DFT results

r2SCAN meta-GGA run on Ca3AuO (Pm-3m) finished: states at the Fermi level = 0.36 per eV per atom